Calculated properties

| Crystal | Symmetry | System | Theory | Density of states N(E) averaged over approximately E<sub>F</sub> ± 0.2 eV [states/eV per atom] | Highest spin moment of any atom [μ_B] | Strain energy [meV atom⁻¹] | Average in-plane normal stress (+ tensile, − compressive) [GPa] |
|---|---|---|---|---|---|---|---|
| V<sub>2</sub>CoNiSi<sub>2</sub> | No. 115 | +0.5% biaxial strain in the (001) plane | DFT-PBEsol | 1.080 | 0.166 | 0.632 | 1.620 |